Calculated properties

- post-perovskite calcium stannate(110) surface, 12.0 Å film: r2SCAN+D3(BJ)-ATM EA 3.65 eV
- monoclinic Rb₂HOBr(100) surface (P2₁/m, no. 11), 13.1 Å film: PBEsol EA 1.08 eV
- rhombohedral GaIn₃AsSb₃(112̄0) surface (R3m, no. 160), 11.2 Å film: vdW-DF3-opt2 EA 4.38 eV
- InGa2Te2Se (Cm), sheet, 2 layers: TASK EA 3.13 eV
- monoclinic LaCN₂F(110) surface (P2₁/m, no. 11), 9.4 Å film: r2SCAN EA 2.13 eV
- monoclinic PtSnS₂Se₂ (Cm, no. 8), isolated sheet, 2 layers: TASK (remark: doubtful) EA 4.32 eV
- orthorhombic HgCu₂GeS₂Te₂(110) surface (Fmm2, no. 42), 5.8 Å film: SG4 EA 4.90 eV
- CaZnAs (C2/m), (010) surface, 12.6 Å film: r2SCAN EA 2.73 eV
- rhombohedral PdBa₂Se(112̄0) surface (R3̄m, no. 166), 9.1 Å film: HSE06 EA 2.24 eV
- Ca2B2SiO7 (P-421m), (100) surface, 3.5 Å film: r2SCAN+D4 EA 1.37 eV
- orthorhombic Si₂CGe(110) surface (Fmm2, no. 42), 8.1 Å film: r2SCAN EA 4.55 eV
- SrMgZn2F8 (Cmmm), (010) surface, 3.5 Å film: r2SCAN EA 2.59 eV